DFT results

r2SCAN run on NiRuGe2 (010) surface (space group #31), 5.6 Å film finished: work function = 4.66 eV
PBE+D3(BJ) run on WMoS2Se2 (space group Cm), sheet, 2 layers (remark: doubtful) finished: ionization energy = 5.16 eV
PBE run on ordered W0.5Mo0.5N (space group #194), Sb_W, 1 in 8 finished: density of states within about 0.4 eV of the Fermi level = 0.409 states/eV per atom
PBEsol run on NiPtGeSi (010) surface (space group #11), 3.6 Å film finished: work function = 4.57 eV
PBEsol run on ZnSiN2 (space group R3m), Al substituting for Si, 1 in 7 finished: substitution energy = -0.67 eV
PBEsol run on Sr3As2O8 (space group #166) finished: computed widest gap near the Fermi level = 4.152 eV, computed gap between filled and empty levels = 4.152 eV
PBE+D3(BJ) run on W4Se7Te (space group P3m1), neutral W vacancy (site 2 of 4), 36-atom cell finished: net spin moment of the cell = 0.044 μB, largest spin moment on one atom = 0.005 μB
PBEsol run on 2H AlCu3 martensite (001) surface, 13.7 Å film finished: density of states within about 0.2 eV of the Fermi level = 0.302 states/eV per atom
PBEsol run on Ga4P2AsSb (11-20) surface (space group #160), 10.0 Å film finished: surface energy = 0.62 J/m2
optB86b-vdW run on TiHf2S6 (space group #12), 2D sheet, 2 layers finished: ionization energy = 6.25 eV
LDA run on AlMoSi (space group #153), Sn_Al, 1 in 9 finished: density of states within about 0.4 eV of the Fermi level = 0.455 states/eV per atom
PBE run on InAlBAs3 (space group P3m1), Hg substituting for In, 1 in 4 finished: lattice constant a = 3.888 Å, lattice constant c = 10.04 Å, mean distance from the doped site to its 4 nearest neighbours = 2.607 Å, change in volume per atom = -1.088 %
PBEsol run on Al5Cu3Ni2 (space group #8) finished: density of states within about 0.2 eV of the Fermi level = 0.288 states/eV per atom
rSCAN run on GaIn2P3 (space group #44) finished: computed smallest direct gap = 1.254 eV
LDA run on Ga3PAs2 (11-20) surface (space group #156), 7.9 Å film finished: computed smallest direct gap = 1.471 eV
r2SCAN+D3(BJ) run on antimony oxysulfide (space group #12), 2D sheet, 2 layers finished: electron affinity = 3.59 eV
PBE run on Ta2Ti2C3 (space group #160), Va_C⁰ (site 2 of 3), 28-atom cell, from the pure elements (remark: doubtful: it includes the strain energy of another functional's geometry) finished: defect formation energy = 1.59 eV
PBEsol run on AlSc2Y2N5 (space group #160), Hf_Y (site 1 of 2), 1 in 6 (remark: doubtful) finished: substitution energy = -1.16 eV
LDA run on aluminium oxychloride (space group #59), N_O, 1 in 8 finished: net spin moment of the cell = 1 μB, largest spin moment on one atom = 0.628 μB
LDA run on IrAg2Mn9N3 (space group #164) finished: density of states within about 0.4 eV of the Fermi level = 0.991 states/eV per atom, spin polarisation near the Fermi level = 14.94 %, largest spin moment on one atom = 2.977 μB
PBE+D3(BJ) run on CdZn3Se2STe (space group Cmm2) finished: hole mass (harmonic mean over directions) = 0.220 m_e, energy of mixing from CdZn3Se3Te and CdZn3S3Te in the Pmm2 structure = 0.988 meV/atom
BLYP run on W2Zr (space group #227) finished: density of states within about 0.4 eV of the Fermi level = 0.507 states/eV per atom
AM05 run on Ni2Pt4Si3 (space group #38) finished: density of states within about 0.4 eV of the Fermi level = 0.226 states/eV per atom
PBE run on lithium iron arsenide (space group #129), Li_i⁰, 24-atom cell, from the pure elements (remark: doubtful) finished: defect formation energy = 0.11 eV